{"compound": "CdLiBi", "space_group": "P4/nmm", "method": "HSE06", "calculated energy band gap [eV]": 0.00}
{"compound": "lonsdaleite germanium", "system": "ε_biax = -3% in the (0001) plane", "method": "PBEsol", "calculated energy band gap [eV]": 0.00}
{"compound": "ZrNb5", "space_group": "P2/m", "method": "PBE+SOC", "calculated energy band gap [eV]": 0.00}
{"compound": "ordered Cd0.5Hg0.5S", "space_group": "P3m1", "system": "-2% axial strain in the [0001] direction", "method": "LDA", "remark": "doubtful: the gap is so narrow that the bands may be crossed or inverted", "calculated energy band gap [eV]": 0.06}
{"compound": "ordered In0.5Al0.5N", "space_group": "P3m1", "system": "ε_biax = +1.5% in the (0001) plane", "method": "GW (G₀W₀@PBE)", "calculated energy band gap [eV]": 2.07, "experiment": "In0.5Al0.5N (alloy, wurtzite, P63mc): optical gap = 2.56 eV (film, sputtered on sapphire, degenerate n-type 10^20-10^21 cm-3, Burstein-Moss shifted)"}
{"compound": "GeSe", "system": "sheet, +1.6% biaxial strain in its plane", "method": "PW91", "calculated energy band gap [eV]": 1.24}
{"compound": "BaSrHfSnO6", "space_group": "Pmmm", "method": "PBE", "calculated energy band gap [eV]": 3.17}
{"compound": "NaLiAs2F12", "space_group": "R-3m", "system": "at a pressure of 1.5 GPa", "method": "HSE06@PBE", "calculated energy band gap [eV]": 7.34}